1. clean monoclinic HfO2(-111) slab, Si atom (in C4H12NSi; bonded to 2 H and N, and to O of the surface) of the adsorbed product of the step SiH2(NEt2)2 → SiH2(NEt2)* + NEt2*, at a coverage of 0.76/nm²: r2SCAN ΔSCF on r2SCAN+rVV10 geometries (remark: not checked against measurements; the product may have lower forms) ΔE_B(Si 2p3/2) referenced to Si bonded to 2 H and 2 N in gas-phase SiH2(NEt2)2 0.73 eV, initial-state part of the Si 2p3/2 shift (relative to Si bonded to 2 H and 2 N in gaseous SiH2(NEt2)2) 1.68 eV, final-state (screening) part of the Si 2p3/2 shift (relative to Si bonded to 2 H and 2 N in gaseous SiH2(NEt2)2) -0.95 eV
2. Mn_4 adsorbed on F-covered α-cristobalite SiO2(101) (4.9 F/nm²), no reaction with the surface: rev-vdW-DF2 (remark: the same calculation in r2SCAN+rVV10 missed its lab check; rests on an intact structure that is metastable against reacting with the surface; the flat form isn't level) total energy difference, heaped or upright configuration minus flat-lying configuration 0.46 eV